{"formula": "Tm2Si2O7", "sg": "C2/m", "xc": "HSE06", "E_f [eV atom⁻¹]": -3.41}
{"formula": "ZnTeO₄", "sg": "P2/c, monoclinic", "xc": "r2SCAN", "V/N [Å3/atom]": 11.2}